First-principles data

Task: estimate the r2SCAN-D4//ωB97X-D3(BJ) result for the gas-phase ion-pair formation e⁻ + Cu(PMe3) → Cu⁻ + PMe3⁺ + e⁻ (remark: not checked against measurements).
Answer: thermochemical threshold E$_{th}$(0 K) 7.44 eV

Q: What does PBE0-D3(BJ)//ωB97X-D3(BJ) give for the gas-phase dissociative ionization e⁻ + InMe(dmp) → InMe + dmp⁺ (rearranged) + 2 e⁻ (dmp: 3-dimethylaminopropyl) (remark: not checked against measurements)?
A: The thermochemical threshold E$_{th}$(0 K) is 6.53 eV.

Q: What does ωB97M-V//ωB97X-D3(BJ) give for the gas-phase ion-pair formation e⁻ + Ni(NMe2)2 → Ni(NMe2)⁺ + NMe2⁻ + e⁻ (remark: not checked against measurements; a ground state's spin is unsure)?
A: The thermochemical threshold E$_{th}$(0 K) is 9.03 eV.

Task: estimate the PBE0-D3(BJ)//ωB97X-D3(BJ) result for the gas-phase dissociative ionization e⁻ + Ir(allyl)(CO)3 → Ir(allyl)(CO)2 + CO⁺ + 2 e⁻ (remark: not checked against measurements).
Answer: thermochemical threshold E$_{th}$(0 K) 14.94 eV

Task: estimate the PBE0-D3(BJ)//ωB97X-D3(BJ) result for the loss of F⁻ from GaF$_3$ on gas-phase electron attachment to leave neutral GaF$_2$ (remark: not checked against measurements).
Answer: thermochemical threshold E$_{th}$(0 K) 1.73 eV

Q: What does B2GP-PLYP-D3(BJ)//ωB97X-D3(BJ) give for the gas-phase ion-pair formation e⁻ + dmbd → CH3C(CH2)CCH2⁺ + CH3⁻ + e⁻ (parent molecule: 2,3-dimethyl-1,3-butadiene) (remark: not checked against measurements)?
A: The thermochemical threshold E$_{th}$(0 K) is 11.04 eV.

Q: What does ωB97M-V//ωB97X-D3(BJ) give for the gas-phase DEA reaction WHCl + e⁻ → WCl⁻ + H (remark: not checked against measurements)?
A: The thermochemical threshold E$_{th}$(0 K) is 1.35 eV.

Q: What does ωB97M-V//ωB97X-D3(BJ) give for the dissociative (e,2e) reaction of gas-phase AsOBr2 leading to neutral AsBr2 and the O⁺ ion (remark: not checked against measurements)?
A: The thermochemical threshold E$_{th}$(0 K) is 17.04 eV.

Task: estimate the CCSD(T)//ωB97X-D3(BJ) result for the gas-phase ion-pair formation e⁻ + BH2Me → BH2⁺ + CH3⁻ + e⁻ (remark: not checked against measurements).
Answer: thermochemical threshold E$_{th}$(0 K) 12.62 eV

Task: estimate the PBE0-D3(BJ)//ωB97X-D3(BJ) result for the gas-phase ion-pair formation e⁻ + SiMe(OMe) → SiMe⁺ + OCH3⁻ + e⁻ (remark: not checked against measurements).
Answer: thermochemical threshold E$_{th}$(0 K) 10.19 eV

Task: estimate the B2GP-PLYP-D3(BJ)//ωB97X-D3(BJ) result for electron ionization of gaseous ZnH(SiH$_3$) with neutral loss of ZnH to leave SiH$_3$⁺ and 2 free electrons (remark: not checked against measurements).
Answer: thermochemical threshold E$_{th}$(0 K) 10.91 eV

Task: estimate the B2GP-PLYP-D3(BJ)//ωB97X-D3(BJ) result for the process CHFBr(g) + e⁻ → CFBr(g) + H⁺(g) + 2e⁻ (remark: not checked against measurements).
Answer: thermochemical threshold E$_{th}$(0 K) 16.88 eV

Q: What does B2GP-PLYP-D3(BJ)//ωB97X-D3(BJ) give for the gas-phase ion-pair formation e⁻ + CrOBr → CrBr⁺ + O⁻ + e⁻ (remark: not checked against measurements; spin-contaminated)?
A: The thermochemical threshold E$_{th}$(0 K) is 11.31 eV.

Q: What does CCSD(T)//ωB97X-D3(BJ) give for the gas-phase DEA reaction C$_2$N$_2$ + e⁻ → NCC⁻ + N (parent molecule: cyanogen) (remark: not checked against measurements)?
A: The thermochemical threshold E$_{th}$(0 K) is 5.83 eV.

Q: What does ωB97M-V//ωB97X-D3(BJ) give for the gas-phase DEA reaction MoSF$_3$ + e⁻ → MoF$_3$⁻ + S (remark: not checked against measurements; a ground state's spin is unsure)?
A: The thermochemical threshold E$_{th}$(0 K) is 2.43 eV.

Q: What does r2SCAN-D4//ωB97X-D3(BJ) give for the gas-phase ion-pair process e⁻ + GeCl$_2$(NH$_2$)$_2$ → GeCl$_2$(NH$_2$)⁺ + NH$_2$⁻ + e⁻ (remark: not checked against measurements)?
A: The thermochemical threshold E$_{th}$(0 K) is 10.61 eV.